First-principles data

GGA-PBEsol gives wurtzite-structure AlN containing 8.33 at.% calcium and 8.33 at.% silicon relative to total cations ((0001) film at -3% biaxial strain, one quasi-random Al40Ca4Si4N48 cell) (remark: not checked against measurements) a lattice parameter a of 3.054 angstrom and a c of 5.141 angstrom. GGA-PBEsol gives TiO2 in the anatase structure with 1 Ti vacancy accompanying 2 Ti-site W per 8 formula units (lowest arrangement found, stress-free, space group P2, the ideal anatase cell's axes a ≤ b) (remark: not checked against measurements) a lattice parameter a of 3.824 angstrom, a unit-cell edge length b of 3.824 angstrom, a lattice constant c of 9.379 angstrom, a V/Z of 34.28 Å³ and a maximum lattice angle deviation from 90° of 0.8 °. HSE predicts that polar orthorhombic (Pca2_1) ZrO2, Si on 3.12% of cation sites, uncompensated O vacancies on 1.56% of O sites (stress-free, one quasi-random Zr31SiO63 cell) (remark: not checked against measurements) has a lattice parameter a of 5.269 angstrom, a cell parameter b of 5.042 angstrom and a c of 5.055 angstrom. RPBE gives OsSi (Pm-3m) a lattice parameter a of 2.9697 angstrom. In the lab, it shows a = 2.96 Å (B2). DFT-LDA predicts that wurtzite-structure Al0.67Sc0.33N containing 2.08 at.% zinc and 2.08 at.% titanium relative to total cations (stress-free, one quasi-random Al30Sc16TiZnN48 cell) (remark: not checked against measurements) has a lattice parameter a of 3.255 angstrom and a c of 4.907 angstrom. r2SCAN+rVV10 gives SrTiO3 with the perovskite structure ((111) film at -0.5% biaxial strain, space group P-1, pseudocubic axes a ≤ b ≤ c) (remark: not checked against measurements; its symmetry isn't settled) a lattice parameter a of 3.884 angstrom, a unit-cell edge length b of 3.887 angstrom, a lattice constant c of 3.893 angstrom, a V/Z of 58.77 Å³, a mean interoctahedral B–X–B bond angle of 173.3 ° and a maximum lattice angle deviation from 90° of 0.4 °. r2SCAN+rVV10 gives polar orthorhombic (Pca2_1) HfO2, Si on 3.12% of cation sites, uncompensated O vacancies on 1.56% of O sites (stress-free, one quasi-random Hf31SiO63 cell) (remark: not checked against measurements) a lattice parameter a of 5.233 angstrom, a cell parameter b of 5.000 angstrom and a c of 5.015 angstrom. r²SCAN predicts that YAu2 (I4/mmm, No. 139) has a lattice parameter a of 3.7261 angstrom and a lattice constant c of 9.017 angstrom. Measurements on it find a = 3.691, c = 8.959 Å (MoSi2 type). DFT-LDA gives polar orthorhombic (Pca21) ZrO2 with S on 6.25% of the anion sites (stress-free, Zr32O60S4 cell) (remark: not checked against measurements) a lattice parameter a of 5.265 angstrom, a cell parameter b of 5.098 angstrom and a c of 5.042 angstrom. r2SCAN+rVV10 predicts that the 180° polarization domain wall on (10-10) in wurtzite-structure Al0.500Zn0.250Ti0.250N (the zigzag inversion boundary IDB*, one random arrangement of 216 sites) has a single-domain lattice constant a of 3.194 angstrom and a unit-cell edge c of a single domain of 5.042 angstrom. DFT-LDA predicts that wurtzite AlN with Ca on 8.33% of the cation sites and Zr on 8.33% of the cation sites ((0001) film at +1% biaxial strain, one quasi-random Al40Ca4Zr4N48 cell) (remark: not checked against measurements) has a lattice parameter a of 3.221 angstrom and a c of 4.957 angstrom. r²SCAN gives Ti-substituted GaN in the zinc blende structure, 18.8% of cation sites, charge-balanced by empty cation sites (6.25% of cation sites) (stress-free, one quasi-random Ga36Ti9N48 cell) (remark: not checked against measurements) a lattice parameter a of 4.523 angstrom.